First-principles data

When LuBi₂O₄Cl [P4/mmm, tetragonal] is calculated with r²SCAN+rVV10, the E_form is -2.3 eV/atom.

We ran r²SCAN+rVV10 on Cs₂LuAuI₆ [Fm-3m, cubic] and found that its E_form is -1.3 eV/atom.

When LuAsO₄ [I4₁/amd, tetragonal] is calculated with r²SCAN+rVV10, the E_form is -2.6 eV/atom.

We ran r²SCAN on TaIr₅PtSn [P4/mmm, tetragonal] and found that its E_form is -0.5 eV/atom.

We ran r²SCAN+rVV10 on LiSb₃O₇ [Pc, monoclinic] and found that its E_form is -1.7 eV/atom.

We ran r²SCAN+rVV10 on Li₂AgBiSe₃ [Cc, monoclinic] and found that its E_form is -0.7 eV/atom.

We ran r²SCAN on BiCl₃ [R-3c, rhombohedral] and found that its E_form is -1.1 eV/atom. In the lab, BiCl3 (phase not stated) shows a formation enthalpy of -379.1 kJ/mol (298 K).

When RuPo₂ [Pnnm, orthorhombic] is calculated with r²SCAN, the E_form is -0.1 eV/atom.

We ran r²SCAN on YAl₃C₃ [P6₃/mmc, hexagonal] and found that its E_form is -0.4 eV/atom.

We ran r²SCAN on CuGaSnS₄ [I-4, tetragonal] and found that its E_form is -0.6 eV/atom.

When Lu₃GaO₆ [R-3, rhombohedral] is calculated with r²SCAN, the E_form is -3.4 eV/atom.

We ran r²SCAN+rVV10 on Tl₆In₆Se₁₁S [C2/m, monoclinic] and found that its E_form is -0.6 eV/atom.